1. TlCl (space group P63/mmc): r²SCAN+rVV10, harmonic min ω_opt(Γ) (r2SCAN, < 0 if imaginary) 30 cm^-1, max. phonon frequency at q = 0 (r2SCAN, without NAC) 170 cm^-1, min. cell-doubling phonon freq. (r2SCAN, imaginary as negative) -33 cm^-1, largest-magnitude imaginary frequency in the r2SCAN phonon spectrum (shown as negative, 0 if none) -33 cm^-1, maximum phonon wavenumber at the r2SCAN level 181 cm^-1
2. MgNb2B6 (space group P6/mmm, #191): r2SCAN B_0 226 GPa
3. CaNiO3 (space group Pnma, #62): r2SCAN volume 11.0 Å³/atom
4. CuGaBr4 (space group P-42c, #112): HSE06+D3 theoretical min. direct gap 3.39 eV, calculated density 4.52 g/cm^3, E_compound − E_competing phases -35 meV/atom
5. CsSrI3 (space group R-3, #148): HSE06 theoretical band gap 5.07 eV
6. YCrO3 (space group Pnma, #62): PBEsol+DMFT at 600 K, paramagnetic highest DMFT-calculated instantaneous local moment along the quantization axis 3.03 μ_B, largest persistent on-site moment along one axis in the paramagnetic DMFT solution 2.9 μ_B, paramagnetic bandgap E_g calculated with DMFT 2.6 eV
7. Os2Zn3 (space group R-3m, #166): the learned potential PET-MAD, at its own relaxed structure and not DFT's volume per atom (ML potential) 14.04 Å³/atom, formation energy predicted by a machine-learning potential 0.044 eV atom⁻¹, MLIP-predicted energy above the convex hull of competing phases 84 meV/atom
8. Gd5Ge3C (space group P63/mcm): r2SCAN volume 23.3 Å³/atom